Computed values

Sn2Ge5C [Pm], neutral interstitial carbon (C(i)), 32-site supercell by hybrid DFT (HSE06) → D(E) averaged from about 0.4 eV below to about 0.4 eV above EF 0.082 states/eV per atom
rock-salt titanium carbide [Fm-3m], substitutional calcium on the titanium site (Ca(Ti)), 1 out of 16 by optPBE-vdW → D(E) averaged from about 0.4 eV below to about 0.4 eV above EF 0.234 states/eV per atom
NiAs-type aluminum arsenide by r2SCAN+SOC → D(E) averaged from about 0.4 eV below to about 0.4 eV above EF 0.194 states/eV per atom
Ti5In2 [C2/m], neutral hydrogen interstitial (H(i)), 28-site supercell by r2SCAN+D3(BJ)-ATM+SOC → D(E) averaged from about 0.4 eV below to about 0.4 eV above EF 0.968 states/eV per atom